At the HSE06 level, the (0001) surface of C40 CrSi2 (space group P6222) (10.5 Å film) shows a calculated lowest direct bandgap of 0.452 eV. Experiment gives bulk CrSi2 (P6222) a smallest direct gap of 0.67 eV (optical absorption).
According to PBE, the (010) surface of Ge4S2SeTe (space group Cm, No. 8) (9.9 Å slab) has a calculated lowest direct bandgap of 0.833 eV.